[PBE0-D3(BJ)/SMD//B3LYP-D4 with no outer waters] aqueous conversion of [Ca(NH3)(H2O)7]²⁺ (square antiprismatic, singlet) to [Ca(NH3)(H2O)6]²⁺ (capped octahedral, singlet), balanced by liquid water (remark: not checked against measurements): ΔG° at 25 °C = -0.2 kJ/mol
[PBE0-D3(BJ)/SMD//B3LYP-D4 with no outer waters] aqueous conversion of [Zn(CH2N5)(OH)(H2O)2] (distorted tetrahedral, singlet, ligand bound by 1 ring N) to [Zn(CH2N5)(OH)(H2O)3] (trigonal bipyramidal, singlet, ligand bound by 1 ring N), balanced by liquid water; ligand, in any protonation state: 5-aminotetrazolate (remark: not checked against measurements): ΔG° at 25 °C = 6.2 kJ/mol
[r2SCAN-D4/SMD//B3LYP-D4 with no outer waters] aqueous conversion of [Ga(C3H2O4)(H2O)4]⁺ (octahedral, singlet, ligand bound by 2 carboxyl O) to [Ga(C3H3O4)(OH)(H2O)4]⁺ (octahedral, singlet, ligand bound by 1 carboxyl O, protonated at carboxyl O), balanced by liquid water; ligand, in any protonation state: malonate (remark: not checked against measurements): ΔG° at 25 °C = 12.9 kJ/mol
[LC-ωPBE-D3(BJ)/SMD//B3LYP-D4 with no outer waters] aqueous conversion of [NbF5(H2O)2] (pentagonal bipyramidal, singlet) to [NbF5(H2O)] (octahedral, singlet), balanced by liquid water (remark: not checked against measurements): ΔG° at 25 °C = -14.3 kJ/mol
[ωB97M-V/SMD//B3LYP-D4 with no outer waters] the aqueous conversion of [Fe(C2H6O7P2)(H2O)4] (octahedral, quintet, ligand bound by 2 phosphoryl O, protonated at alcohol O and phosphoryl O ×2) to [Fe(C2H6O7P2)(H2O)5] (octahedral, quintet, ligand bound by 1 phosphoryl O, protonated at alcohol O and phosphoryl O ×2), balanced by liquid water; ligand, in any protonation state: 1-hydroxyethane-1,1-diphosphonate (remark: not checked against measurements): ΔG° at 25 °C = 21.4 kJ/mol
[PBE0-D3(BJ)/SMD//B3LYP-D4 with no outer waters] aqueous conversion of [Al(C6H8N3O2)(H2O)3]²⁺ (octahedral, singlet, ligand bound by 1 amine N, 1 carboxyl O and 1 ring N, protonated at ring N) to [Al(C6H9N3O2)(OH)(H2O)3]²⁺ (octahedral, singlet, ligand bound by 1 carboxyl O and 1 ring N, protonated at amine N and ring N), balanced by liquid water; ligand, in any protonation state: L-histidinate (remark: not checked against measurements): ΔG° at 25 °C = 17.1 kJ/mol
[ωB97M-V/SMD//B3LYP-D4 with no outer waters] aqueous conversion of [Cu(C2F3O2)(H2O)3] (distorted tetrahedral, singlet, ligand bound by 1 carboxyl O) to [Cu(C2F3O2)(H2O)2] (T-shaped, singlet, ligand bound by 1 carboxyl O), balanced by liquid water; ligand, in any protonation state: trifluoroacetate (remark: not checked against measurements): ΔG° at 25 °C = -8.1 kJ/mol
[PBE0-D3(BJ)/SMD//B3LYP-D4 with no outer waters] aqueous conversion of [MoO(OH)2(H2O)3]⁺ (distorted octahedral, doublet) to [MoO(OH)2(H2O)2]⁺ (square pyramidal, doublet), balanced by liquid water (remark: not checked against measurements): ΔG° at 25 °C = 6.5 kJ/mol
[r2SCAN-D4/SMD//B3LYP-D4 with no outer waters] the aqueous conversion of [VOF(OH)2] (tetrahedral, singlet) to [VO2F(H2O)2] (trigonal bipyramidal, singlet), balanced by liquid water (remark: not checked against measurements): ΔG° at 25 °C = 27.2 kJ/mol
[PBE0-D3(BJ)/SMD//B3LYP-D4 with no outer waters] aqueous conversion of [TiO(NH3)(H2O)4]²⁺ (octahedral, singlet) to [TiO(NH3)(H2O)5]²⁺ (pentagonal bipyramidal, singlet), balanced by liquid water (remark: not checked against measurements): ΔG° at 25 °C = 32.9 kJ/mol
[PBE0-D3(BJ)/SMD//B3LYP-D4 with no outer waters] aqueous conversion of [Ce(HO2)(H2O)7]³⁺ (distorted capped square antiprismatic, singlet, ligand bound by 1 O and 1 OH, protonated at coordinated O) to [Ce(HO2)(H2O)8]³⁺ (bicapped square antiprismatic, singlet, ligand bound by 1 O and 1 OH, protonated at coordinated O), balanced by liquid water; ligand, in any protonation state: peroxide (remark: not checked against measurements): ΔG° at 25 °C = 23.9 kJ/mol
[r2SCAN-D4/SMD//B3LYP-D4 with no outer waters] the aqueous conversion of [InF3(H2O)4] (pentagonal bipyramidal, singlet) to [InF3(H2O)3] (octahedral, singlet), balanced by liquid water (remark: not checked against measurements): ΔG° at 25 °C = -15.8 kJ/mol
[r2SCAN-D4/SMD//B3LYP-D4 with no outer waters] aqueous conversion of [Sn(OH)2(H2O)] (distorted trigonal pyramidal, singlet) to [Sn(OH)2(H2O)2] (seesaw, singlet), balanced by liquid water (remark: not checked against measurements): ΔG° at 25 °C = 8.7 kJ/mol
[LC-ωPBE-D3(BJ)/SMD//B3LYP-D4 with no outer waters] aqueous conversion of [Hf(C3H6NO2)(OH)3(H2O)] (distorted octahedral, singlet, ligand bound by 1 amine N and 1 carboxyl O) to [Hf(C3H7NO2)(OH)4(H2O)] (octahedral, singlet, ligand bound by 1 carboxyl O, protonated at amine N), balanced by liquid water; ligand, in any protonation state: β-alaninate (remark: not checked against measurements): ΔG° at 25 °C = 9.6 kJ/mol
[ωB97M-V/SMD//B3LYP-D4 with no outer waters] the aqueous conversion of [Si(C4H5O6)(OH)3] (tetrahedral, singlet, ligand bound by 1 alcohol O, protonated at alcohol O and carboxyl O ×2) to [Si(C4H4O6)(OH)2] (tetrahedral, singlet, ligand bound by 2 alcohol O, protonated at carboxyl O ×2), balanced by liquid water; ligand, in any protonation state: L-tartrate (remark: not checked against measurements): ΔG° at 25 °C = 9.7 kJ/mol
[ωB97M-V/SMD//B3LYP-D4 with no outer waters] aqueous conversion of [Zn(C2H8N2)(H2O)4]²⁺ (octahedral, singlet, ligand bound by 2 amine N) to [Zn(C2H8N2)(H2O)3]²⁺ (trigonal bipyramidal, singlet, ligand bound by 2 amine N), balanced by liquid water; ligand, in any protonation state: ethylenediamine (remark: not checked against measurements): ΔG° at 25 °C = 3.8 kJ/mol